Computed values

## the aqueous cleavage of the Si-N bond of Si(NHSiH3)(OH)2-NHSiH3 (a cluster model of silicon nitride) by HO2⁻ (keeping its O-O bond), 3 further explicit waters, etchant at 1 mol/L, associative path
r2SCAN-D4/SMD//B3LYP-D4 results
remark: this method missed its lab check
relative Gibbs energy of the post-reaction complex (25 °C, separated reactants as zero): -31.5 kJ/mol

## a Ga dangling bond (backed by two As and one O) near the interface of Al2O3 on Ga-terminated GaAs(001), 0.5 Å into the GaAs from interface 2, the lower cation-terminated (001) face of GaAs against Al2O3, total charge 0, reaction: Ga• + H2 → Ga-H + H
RPBE results
remark: one path at one site in one model; not checked against measurements
total-energy change from separated reactants to separated products: 1.63 eV

## HF adsorbed on Al-terminated RuAl(100) precovered with 14.9 F per nm², slab cell with a surface area of 1.07 nm²
rev-vdW-DF2 results
remark: the surface itself rearranges
adsorbate net charge from Bader charge analysis: -0.02 e
adsorption-induced work function change: 0.57 eV
highest harmonic wavenumber of the adsorbate: 3685 cm^-1

## Si• with Ge, O and Si back bonds near the interface of HfO2/SiO2 on Si0.5Ge0.5(001) coherently strained to Si, 0.4 Å into the Si0.5Ge0.5 from interface 4, the lower (001) face of Si0.5Ge0.5 against SiO2, total charge 0, reaction: among the atoms of Si• + HF, a step that breaks Hf-F and forms Si-F
LC-ωPBE + transition-state theory with a kT/h prefactor results
remark: one path at one site in one model; a more direct path may be much lower; the products have a lower arrangement; not checked against measurements
log₁₀(kr / s⁻¹) at 125 °C: 0.0
log₁₀(kr / s⁻¹) at 400 °C: 5.5

## gas-phase reaction Mo(N(CH3)2)4 + Si(NH2)4 → Mo(NHSi(NH2)3)(N(CH3)2)3 + HN(CH3)2, second reactant: a molecular model of an amino group; surface modeled: silicon nitride
transition-state theory with Eckart tunneling on r2SCAN-D4//ωB97X-D3(BJ) results
remark: not checked against measurements; another of the model's groups binds in the highest saddle, which may lie too low
log10 of the high-pressure-limit rate constant (cm³ molecule⁻¹ s⁻¹) at 100 °C: -20.9
log10 of the high-pressure-limit rate constant (cm³ molecule⁻¹ s⁻¹) at 200 °C: -20.0
log10 of the high-pressure-limit rate constant (cm³ molecule⁻¹ s⁻¹) at 300 °C: -19.3
log10 of the high-pressure-limit rate constant (cm³ molecule⁻¹ s⁻¹) at 400 °C: -18.7

## orthorhombic Ta3N5, Co atom occupying a Ta lattice site, Wyckoff position 4c, 6-fold coordinated by N, mean distance 2.08 Å, elemental reservoirs
rev-vdW-DF2 with HSE06 band edges results
remark: not checked against measurements
energy of defect formation with the Fermi level at the gap centre: 6.05 eV
preferred defect charge q with the electron chemical potential at mid-gap: 2 e

## low-cristobalite SiO2 (101) facet terminated by single silanols at 4.9/nm², surface O atom (bonded to Si, and to Ir of the adsorbate; 0.4 Å below the adsorbate-free surface's top heavy atom) beside the adsorbed product of the step O-H* + Ir(MeCp)(chd) → O-Ir(chd)* + MeCpH (chd = 1,3-cyclohexadiene), adsorbate coverage of 0.61 per nm²
r2SCAN ΔSCF on r2SCAN+rVV10 geometries results
remark: its lab check passed, but had no case like this; the product may have lower forms
binding energy Eb of the oxygen 1s level with respect to the vacuum level of the surface without adsorbates (calibrated to one measured line): 536.80 eV
O 1s CLS relative to the substrate component: -1.18 eV
O 1s core-level shift excluding final-state screening, relative to the same line of the substrate: -0.11 eV
final-state (screening) contribution to the O 1s binding energy shift from the substrate line: -1.07 eV

## clean Co(0001), reaction WF4* → WF3* + F* (further dissociation; following WF6 → WF5* + F* and then WF5* → WF4* + F*; the grafted W is bonded to five Co of the surface), in-plane supercell area 0.84 nm²
transition-state theory on rev-vdW-DF2//r2SCAN+rVV10 results
remark: not checked against measurements; a higher saddle may lie on the way
log10(k/s⁻¹) at 100 °C: -2.4
log10(k/s⁻¹) at 200 °C: 1.0
log10(k/s⁻¹) at 300 °C: 3.2
log10(k/s⁻¹) at 400 °C: 4.8

## Nb2N in P-31m, In atom occupying a Nb lattice site, Δμi ≤ 0 and vacancy E_f ≥ 0 as the only bounds on the rich limits, no limits from other compounds
RPBE on r2SCAN geometries results
remark: not checked against measurements
defect formation energy of dissolved In, Nb-rich chemical potentials, bulk In reference: 2.98 eV
defect formation energy of dissolved In, N-rich chemical potentials, bulk In reference: 1.76 eV

## β-Si3N4(0001) with 6.0 NH2 and 6.0 NH per nm², after adding 2.7 HCl per nm², one impact of a neutral 25 eV Ar atom, along the surface normal, aiming point 0.1 Å from the uppermost Si atom, trajectory missing H 4.3 Å above the top by 1.66 Å and N 3.3 Å above the top by 1.73 Å, 0 K slab, depth d > 0 below the host's highest atom, d < 0 above it
r2SCAN molecular dynamics results
remark: the total energy wasn't well conserved; one trajectory, not a mean
change in potential energy ΔU at t = 335.2 fs: 7.01 eV
change in potential energy ΔU at t = 376 fs: 5.69 eV

## amorphous In-Zn oxide (In:Zn = 5:1), O atom (bonded to 3 In and 1 Zn; 3.29 Å from the defect) at interstitial H (charge -1; as a hydroxyl; nearest metals In at 2.6 Å, In at 2.8 Å, In at 2.8 Å, In at 2.8 Å and In at 2.8 Å)
r²SCAN results
remark: not checked against measurements; a learned potential made the glass; it may ionize in a larger cell; metals trap two of the electrons, and in HSE06 such forms are almost never as stable as charge +1; includes a lasting rearrangement of the glass; without the cell's charged background, about 0.2 eV higher per unit of positive charge; with the core hole its sign may differ
initial-state ΔBE(O 1s) vs. the O mean in the defect-free film: 0.50 eV
initial-state oxygen 1s core-electron binding energy minus that of the same atom without the defect: 0.11 eV

## reaction Ir(cod)(Cp)* → Ir(cyclo[CCHCHCHCH])(cod)* + H* on Ir(111) precovered with 5.6 CO per nm², 1.61 nm² cell, cod: 1,5-cyclooctadiene
harmonic transition-state theory on RPBE//rev-vdW-DF2 results
remark: the barrier may be too low, as DFT didn't follow the whole path; any barrier to entering the layer is left out; may be too fast, as any rise to the separated fragments isn't counted
log10 γ (reaction probability per gas-phase collision with the surface, no blocking by the layer, 300 °C): -17.3

## Ni in Fm-3m, free-standing 1.8 nm thick (111) film, number of atomic layers N = 9
RPBE on rescaled PBEsol geometries results
remark: not checked against measurements
energy per atom relative to the bulk crystal at 0 K: 0.127 eV atom⁻¹
excess energy per unit nominal surface area at 0 K: 1.68 J m-2

## Ru2Al3 in I4/mmm, Ar interstitial defect, most stable interstitial site, Ar with 2 Al + 4 Ru neighbours, Al host atoms relaxed away from ideal sites, relative to a free Ar atom
PBEsol on rescaled r2SCAN geometries results
remark: not checked against measurements; the small cell strains the interstitial, raising its energy
solution energy without ZPE correction: 10.49 eV
zero-point-corrected dissolution energy (zero-point term from r²SCAN): 10.53 eV

## amorphous 1:1:2 indium-gallium-zinc oxide, O atom (of those within 4 Å) whose 1s level changes most at an O vacancy holding one H (charge +1)
r2SCAN ΔSCF results
remark: not checked against measurements; a learned potential made the glass; without the cell's charged background, about 0.2 eV higher per unit of positive charge; some sites include a lasting rearrangement of the glass
ΔEB(O 1s) relative to the O average in the defect-free film (mean of the 5 sites coordinated to 1 In, 1 Ga and 2 Zn): 0.37 eV

## fluorinated MgO(111), with 13.1 bridging F per nm², recoil ejection of Mg from the surface, kick along the outward normal to the Mg atom, which has 3 Mg-O and 3 Mg-F bonds to the surface and lies 0.96 Å below the highest atom, 0.91 nm² cell at 0 K
r²SCAN results
mean Mg–O anchoring bond length, pre-kick: 2.10 Å
mean Mg–F anchoring bond length, pre-kick: 1.96 Å
net atomic charge from Bader analysis of the Mg atom about to be kicked: 1.68 e
mean partial charge from Bader analysis on the fluorine attached to it before momentum transfer: -0.86 e
mean partial charge from Bader analysis on the oxygen attached to it before momentum transfer: -1.66 e

## Si40O40N18C10H14 model of amorphous SiOCN with 11 at.% hydrogen, reaction Si-N + CH3OH → Si-OCH3 + H-N of one molecule with one Si-N bond, at one 1.75 Å bond picked for a low product, with the attacked Si bonded to 2 O and 2 N, and the leaving N to 3 Si at angles of 125° and 126° to the bond, in the product
r2SCAN+rVV10 results
remark: the glass is a bond-switching model
distance of the departing nitrogen atom from the attacked silicon atom: 3.33 Å
r(Si_attacked–O_molecule): 1.61 Å
d(O_molecule–H_transferred): 3.22 Å
distance between the leaving N and the transferred H: 1.01 Å

## unsupported 6-cation-layer (100) slab cleaved from ferroelectric o-ZrO2 (Pca21), polar c axis, coverage of 3 H2O per 26 Å² on each face
PBEsol on r2SCAN+rVV10 geometries results
remark: the same calculation in r2SCAN+rVV10 missed its lab check; the bare film is only metastable
reaction energy per H2O taken up by the bare film (negative if exothermic): -1.074 eV

## individual Zr atom on the (110) surface of Al
r2SCAN+rVV10 results
nearest-neighbor Al distance at the saddle point of the minimum-barrier hop: 2.71 Å
elevation above the unadsorbed surface's outermost atom at the activated state of the easiest hop: 1.07 Å
Bader charge at the transition state of the lowest-barrier hop: 0.66 e
magnitude of the adatom's Hirshfeld spin moment at the transition state of the lowest-barrier hop: 0.00 μB

## amorphous In-Ga-Zn oxide (In:Ga:Zn = 1:3:6), In atom (neighbours O at 2.05, 2.07, 2.14, 2.24, 2.33 and 2.60 Å; nearest metal Zn at 2.98 Å), defect-free, quenched sample 5
r²SCAN results
remark: not checked against measurements; a learned potential made the glass
initial-state ΔBE(In 1s) vs. the In mean in the defect-free film: 0.45 eV

## single Br atom on free-standing h-BN (monolayer), four-atom vacancy of one N and its three neighbours, 6 rim–H terminations, at the transition state for permeation
r2SCAN+rVV10 results
E_def(sheet): 1.04 eV
total spin magnetic moment: 1 μB

## GaAs, complex formed by a Cu atom occupying a Ga lattice site and a N atom occupying an As lattice site, most stable configuration of each charge state
r²SCAN results
V_rel (q = -1, EF = VBM): -34.2 Å3
ΔV_rel (q = -1, EF = EC): -51.9 Å3
biaxial strain coefficient of the defect formation energy ((001) plane, tensile positive), lowest value over all orientations, charge state -1, Fermi energy at the valence-band edge: 164 meV/%
biaxial strain coefficient of the defect formation energy ((001) plane, tensile positive), highest value over all orientations, charge state -1, Fermi energy at the valence-band edge: 203 meV/%
dE_f/dε for uniaxial stress ∥ [110] (ε > 0 in tension, q = -1, EF = E_VBM, min. over orientations): 63 meV/%
max ∂E_form/∂ε for [110] uniaxial stress, tension positive, maximum taken over orientations, charge state q = -1, εF = VBM: 136 meV/%

## TaBr5 adsorbed on Al-terminated Al3Ta(110) precovered with 17.9 Ta per nm², slab cell with a surface area of 1.4 nm²
optB88-vdW//rev-vdW-DF2 results
remark: the same calculation in rev-vdW-DF2 missed its lab check on clean surfaces; an adsorbed state may be short-lived; it may split as it lands
energy of adsorption (negative = exothermic): -7.03 eV
ΔE_ads relative to the clean surface (positive = weaker adsorption): -4.66 eV

## missing O atom near the Si(001) interface with nitrided SiO2, distance to interface 1 = 4.0 Å, in a-SiO2, Si coordination number 2
HSE06 results
remark: one site in one model
total spin magnetisation in charge state +1: 1 μB
shortest Si-Si distance across the vacancy in charge state +1: 4.18 Å
Hirshfeld spin on the main spin-bearing atom, Si, q = +1: 0.65 μB

## amorphous In-Ga-Zn oxide (In:Ga:Zn = 2:3:1), O atom (bonded to 2 In and 1 Ga; 3.13 Å from the defect) at an O vacancy (charge +2; the missing O was bonded to 1 In and 2 Ga; nearest metals Ga at 1.9 Å, Ga at 2.3 Å, In at 2.5 Å, In at 3.0 Å and Ga at 3.2 Å)
r²SCAN results
remark: such values missed their lab check; a learned potential made the glass
oxygen-17 quadrupolar coupling C_Q: 5.16 MHz
asymmetry parameter of the nuclear quadrupole interaction: 0.29

## La-doped tetragonal (P42/nmc) HfO2 with La on 6.25% of cation sites and compensating vacancies on 1.56% of O sites, Hf30La2O63 SQS supercell, one configuration, matched to the polar phase's (111) plane at +2% biaxial strain, own lowest-energy orientation
LDA results
remark: not checked against measurements; the tetragonal cell is distorted, and is tetragonal only on average
calculated VBM–CBM gap (counting any defect levels): 4.07 eV

## luzonite Ga3AlAs4, K interstitial defect, chemically ordered alloy
HSE06 results
remark: the carriers may be the host's own; a lower state may be missing; a further charge may be stable; this method missed its lab check
only stable charge state q: 1 e

## MoCl5 adsorbed on the Mo(110) surface precovered with 5.3 × 10^14 CO/cm², slab cell with a surface area of 1.12 nm²
RPBE//rev-vdW-DF2 results
remark: the same calculation in rev-vdW-DF2 missed its lab check on clean surfaces; an adsorbed state may be short-lived; it may split as it lands
energy of adsorption (negative = exothermic): -3.55 eV
ΔE_ads relative to the clean surface (positive = weaker adsorption): 0.54 eV

## hexagonal BN, complex formed by an Al atom occupying a B lattice site and an O atom occupying a N lattice site, at the measured lattice, charge 0, spin 1/2, about Cs symmetry, nucleus: B with 3 N at 1.44 to 1.45 Å, 2.51 Å from the atom with the most spin, mean of 2 alike
HSE06 results
boron-11 quadrupole coupling constant (QCC): 3.64 MHz
nuclear quadrupole coupling asymmetry η: 0.04
spin-up minus spin-down electron count in the atom's Voronoi cell: 0.012 electrons
spin-up minus spin-down p occupation in the atom's PAW sphere: 0.005 electrons

## a-InGaO (In:Ga = 2:1), O atom (of a hydroxyl; neighbours In at 2.22 Å (which has 6 O), In at 2.24 Å (5 O), In at 2.41 Å (4 O); H at 0.989 Å; 0.99 Å from the defect) at interstitial H (charge -1; as a hydroxyl; nearest metals Ga at 2.4 Å, In at 2.5 Å, In at 2.6 Å, In at 2.6 Å and In at 2.9 Å)
HSE06 on r2SCAN geometries results
remark: such values missed their lab check; a learned potential made the glass; it may ionize in a larger cell; metals trap two of the electrons, and in HSE06 such forms are almost never as stable as charge +1
oxygen-17 quadrupolar coupling C_Q: -4.43 MHz
asymmetry parameter of the nuclear quadrupole interaction: 0.10

## amorphous 1:4:1 indium-gallium-zinc oxide, O atom (neighbours Ga at 1.84 Å (which has 4 O), Ga at 1.84 Å (3 O), Ga at 1.95 Å (6 O); 2.94 Å from the defect) at an O vacancy with one H 3.7 Å away (charge 0; as H on metal; the missing O was bonded to 3 Ga; the metals nearest to the vacant site are Ga at 1.5 Å, Zn at 2.1 Å, Ga at 2.6 Å, Ga at 3.1 Å and In at 4.0 Å)
r²SCAN results
remark: not checked against measurements; a learned potential made the glass; this form is never the stable one in HSE06
¹⁷O isotropic hyperfine coupling constant: -47.0 MHz
oxygen-17 principal hyperfine parameter A of smallest magnitude: -32.1 MHz
intermediate-magnitude ¹⁷O A-tensor principal component: -32.5 MHz
largest-magnitude principal component of the oxygen-17 hyperfine interaction: -76.5 MHz

## clean Ge(100)-p(2×2) with buckled dimers, N atom (in C6H18N3Sn; bonded to 2 C and Sn, and to Ge of the surface; one of 2 alike) of the adsorbed product of the step Sn(NMe2)4 → Sn(NMe2)3* + NMe2*, adsorbate coverage of 0.78 per nm²
r2SCAN ΔSCF on r2SCAN+rVV10 geometries results
remark: not checked against measurements; the product may have lower forms
XPS chemical shift of N 1s relative to nitrogen bonded to 2 C and Sn in gaseous tetrakis(dimethylamino)tin: 0.65 eV
initial-state component of the N 1s chemical shift with respect to N with one Sn and 2 C neighbours in tetrakis(dimethylamido)tin(IV) vapour: 2.89 eV
final-state (screening) part of the N 1s shift relative to N bonded to 2 C and Sn in gaseous Sn(NMe2)4: -2.24 eV